| Compound | Symmetry | System | Method | Remark | Result |
|---|---|---|---|---|---|
| TiO2(B) | C2/m | V substituting for Ti (5-fold site), 1 in 12 | r2SCAN+rVV10 | - | total spin magnetic moment of the cell 1 μB; maximum local spin moment 0.743 μB |
| CdGa4O7 | C2/c | Hg-for-Ga substitution (site 2 of 2), substituted fraction x = 1/8 | GAM | - | total spin magnetic moment of the cell 1 μB; maximum local spin moment 0.410 μB |
| LiNbO3-type LiTaO3 | - | Zn-for-Ta substitution, substituted fraction x = 1/8 | r2SCAN | - | total spin magnetic moment of the cell 3 μB; maximum local spin moment 0.784 μB |
| ScF3 | R-3c | neutral H interstitial, 32-atom cell | r2SCAN-L | - | total spin magnetic moment of the cell 1 μB; maximum local spin moment 0.381 μB |
| GeSiO4 | Pmmm | neutral Si vacancy defect (site 2 of 2), 48-atom supercell | SCAN | - | total spin magnetic moment of the cell 3.933 μB; maximum local spin moment 0.339 μB |
| Ba6S5Te | C2/m | neutral Ba vacancy defect (site 2 of 2), 36-atom supercell | r2SCAN | - | total spin magnetic moment of the cell 1.935 μB |
| Sc3AlO6 | Cmc21 | N substituting for O (site 2 of 4), 1 in 24 | PBEsol | - | total spin magnetic moment of the cell 1 μB; maximum local spin moment 0.521 μB |
| In7GaP8 | Fmm2 | neutral P-on-In antisite defect (site 1 of 3), 32-atom supercell | LDA | doubtful | total spin magnetic moment of the cell 0.256 μB; maximum local spin moment 0.055 μB |
| LiLuC2O6 | R-3 | Zn substituting for Li, 1 in 4 | r2SCAN | doubtful | total spin magnetic moment of the cell 0.407 μB; maximum local spin moment 0.019 μB |
| MgZn7SSe7 | Cm | Cu-for-Zn substitution (site 5 of 5), 7.14% Cu doping | PBEsol | doubtful | total spin magnetic moment of the cell 0.432 μB; maximum local spin moment 0.128 μB |
| GdCu2O4 | I41/a | neutral Gd-on-Cu antisite defect, 28-atom supercell | HISS | - | total spin magnetic moment of the cell 39 μB; maximum local spin moment 6.941 μB |
| Zr6CoCl15 | Im-3m | neutral Cu in an interstitial position, 44-atom supercell | r2SCAN | - | total spin magnetic moment of the cell 1.002 μB; maximum local spin moment 0.447 μB |